- monoclinic tantalum(V) oxide (C2/m), C2/m starting geometry: PBEsol energy of formation -2.8 eV/atom; vs experimental value: Ta2O5 (phase not stated): formation enthalpy -2089.2 kJ/mol
- trigonal InGa₄AlN₆ (P3m1): PBE (remark: doubtful: it includes the strain energy of another functional's geometry) energy of formation -0.4 eV/atom
- hexagonal ordered In₀.₅Ga₀.₅S₀.₅Se₀.₅ (P6̄m2): PBE+D3(BJ) energy of formation -0.6 eV/atom
- tetragonal LaYAl₂O₆ (P4/mmm): PBE (remark: doubtful: it includes the strain energy of another functional's geometry) energy of formation -3.4 eV/atom
- orthorhombic Hf₂CoNi₃Si₄ (C222): PW91 (remark: doubtful: it includes the strain energy of another functional's geometry) energy of formation -0.7 eV/atom
- orthorhombic ordered CsCuBr₂.₅I₀.₅ (Fmm2): PBEsol (remark: doubtful: it includes the strain energy of another functional's geometry) energy of formation -1.0 eV/atom
- Fe2CoNi (Pmmm): MACE-MPA-0 (machine-learned potential) energy of formation 0.0 eV/atom
- orthorhombic Al₄P₃N (Amm2): r²SCAN+rVV10 (remark: doubtful: it includes the strain energy of another functional's geometry) energy of formation -0.7 eV/atom
- monoclinic ordered GeS₀.₅Se₀.₅ (C2/m): SCAN (remark: doubtful: it includes the strain energy of another functional's geometry) energy of formation -0.2 eV/atom
- GeSiC (P3m1): MACE-MPA-0 (machine-learned potential) energy of formation 0.3 eV/atom
- trigonal ScGe₂InTe₅ (P3m1): rev-vdW-DF2 energy of formation -0.4 eV/atom
- trigonal Ge₂SbGaS₅ (P3m1): PET-OMat-S (machine-learned potential) (remark: doubtful: it includes the strain energy of another functional's geometry) energy of formation -0.3 eV/atom
- trigonal SnSi₅ (P3m1): PBE energy of formation 0.1 eV/atom
- tetragonal ordered Cd₀.₅Hg₀.₅Br₂ (P4̄m2): r2SCAN (remark: doubtful: it includes the strain energy of another functional's geometry) energy of formation -0.9 eV/atom
- rhombohedral AgCu₂Sn (R3̄m): r2SCAN energy of formation 0.1 eV/atom
- trigonal In₄Al₂P₃As₃ (P3m1): PBEsol (remark: doubtful: it includes the strain energy of another functional's geometry) energy of formation -0.3 eV/atom
- trigonal SnAsBr (P3m1): r²SCAN+rVV10 energy of formation -0.3 eV/atom
- RbAgO (I4/mmm): SevenNet-0+D3(BJ) (machine-learned potential) energy of formation -0.8 eV/atom
- orthorhombic Sn₂Zr₃CGe₄ (Imm2): PET-OMAD-S (machine-learned potential) energy of formation 0.3 eV/atom
- orthorhombic Cu₂HgSnS₄ (Pmn2₁): PBE+D3 (remark: doubtful: it includes the strain energy of another functional's geometry) energy of formation -0.3 eV/atom
- cubic boron nitride (F4̄3m): LDA energy of formation -1.6 eV/atom; vs experimental value: formation enthalpy -266.8 kJ/mol (cubic (c-BN), 298 K, fluorine combustion calorimetry)
- CdCu3S4 (P3m1): PBE energy of formation -0.2 eV/atom
- trigonal FeCoNi (P3m1): PBEsol energy of formation 0.0 eV/atom
- hexagonal ZrTa₈AlC₆ (P6̄m2): PBEsol energy of formation -0.6 eV/atom